orthorhombic TiLi$_2$Ag$_2$S$_4$ (space group Aem2, no. 39) was studied in MS-B86bl, where its electron band mass equals 1.34 m_0.
Within HSE06, orthorhombic GaAl$_2$ScN$_4$ (space group Cmmm, no. 65) is found to have an electron band mass of 0.51 m_0.
orthorhombic PbRb$_2$Te$_2$ (space group Ibam, no. 72) was studied in PBEsol, where its electron band mass equals 0.88 m_0.
rhombohedral Pb$_3$Ge$_2$O$_7$ (space group R-3c, no. 167) was studied in r²SCAN, where its electron band mass equals 0.81 m_0.
trigonal Sc$_2$LuLa$_3$O$_9$ (space group P3m1, no. 156) ((0001) in-plane biaxial strain of -1%) was studied in r²SCAN, where its electron band mass equals 1.78 m_0.
trigonal Zn$_4$Cd$_2$S$_3$Se$_3$ (space group P3m1, no. 156) was studied in HSE06, where its electron band mass equals 0.16 m_0.
Within PBEsol+D3, monoclinic C$_{18}$H$_{12}$N$_2$Te$_2$ (space group C2, no. 5) is found to have an electron band mass of 1.12 m_0.
Within EV93, trigonal Zn$_3$Mg$_3$Se$_4$Te$_2$ (space group P3m1, no. 156) is found to have an electron band mass of 0.19 m_0.
Within PBEsol, monoclinic AuSr$_2$AsO$_6$ (space group C2/m, no. 12) ((010) in-plane biaxial strain of +0.75%) (remark: doubtful) is found to have an electron band mass of 3.60 m_0.
Within PBEsol, orthorhombic Zn$_2$Mg$_3$Se$_2$Te$_3$ (space group Imm2, no. 44) is found to have an electron band mass of 0.15 m_0.
Within r²SCAN, tetragonal V$_2$AuCuAg$_4$Te$_8$ (space group I-4m2, no. 119) (remark: doubtful) is found to have an electron band mass of 3.16 m_0.
Within PBEsol, orthorhombic Ni$_4$SrBa$_3$O$_8$ (space group Imm2, no. 44) (uniaxial strain ∥ [001]: +0.5%) (remark: doubtful: the gap is so narrow that the bands may be inverted) is found to have an electron band mass of 1.95 m_0.
trigonal Sb$_4$TeSe$_3$Cl$_4$ (space group P3m1, no. 156) ((0001) in-plane biaxial strain of -0.8%) was studied in TASK, where its electron band mass equals 0.31 m_0.
orthorhombic Al$_3$InP$_2$Sb$_2$ (space group Cmm2, no. 35) was studied in r²SCAN, where its electron band mass equals 0.22 m_0.
Si3Ge5O16 (space group P1) (at 1.5 GPa) was studied in PBEsol, where its electron band mass equals 0.44 m_0.
Within TPSS, rhombohedral TlAgNa$_2$F$_6$ (space group R3, no. 146) is found to have an electron band mass of 0.61 m_0.
Within r²SCAN, MgZnNa4Si2Se8 (space group Amm2) (at 3 GPa) is found to have an electron band mass of 0.24 m_0.
triclinic Rb$_2$GeBr$_3$Cl$_2$I (space group P1, no. 1) was studied in PBEsol, where its electron band mass equals 0.84 m_0.
Within r2SCAN+D3(BJ)-ATM, triclinic C$_7$H$_6$IN$_3$O$_4$S$_2$ (space group P1, no. 1) (remark: doubtful) is found to have an electron band mass of 4.73 m_0.
Within PBEsol, SrCd2As2 (space group P-3m1) (-0.8% uniaxial strain along [0001]) (remark: doubtful: the gap is so narrow that the bands may be inverted) is found to have an electron band mass of 0.03 m_0.
monoclinic C$_{13}$H$_{11}$Br$_2$N$_2$Sb (space group Cm, no. 8) ((001) in-plane biaxial strain of +1%) was studied in HSE06 (remark: doubtful: the cell may not be fully relaxed), where its electron band mass equals 3.44 m_0.
Within LDA, monoclinic Al$_2$SeS (space group Cm, no. 8) is found to have an electron band mass of 0.45 m_0.
Within EV93, Cd6S5Te (space group R3) (+0.5% uniaxial strain along [1-100]) is found to have an electron band mass of 0.17 m_0.
Within r2SCAN+D3(BJ), triclinic C$_7$H$_6$N$_4$O (space group P-1, no. 2) (remark: doubtful) is found to have an electron band mass of 5.34 m_0.